DFT results

[r2SCAN] hexagonal Mo₁₅S₁₉ (space group P6₃/m), (10-10) surface plane: r2SCAN E_ads(H₂O, molecular) = -0.97 eV